[r²SCAN+rVV10] rutile TiO₂ with 5 Ti replaced by Sn in a supercell of 8 formula units, one fully relaxed SQS cell, Imm2, axes of the ideal rutile cell, a ≤ b (remark: this method missed its lab check; the cell is polar, so this may be a frozen ferroelectric's response; undoped rutile TiO2 comes out much too soft): soft-mode frequency along a = 91 cm-1, soft-mode frequency along b = 91 cm-1, soft-mode frequency along c = 343 cm-1, soft-mode share of the ionic permittivity along a = 0.28, soft-mode share of the ionic permittivity along b = 0.28, soft-mode share of the ionic permittivity along c = 0.51